Simulation summary

crystal & symmetry & functional & V/N [A^3/atom] \\
\hline
N4NbTiW2 & Amm2 & DFT (r2SCAN) & 10.2 \\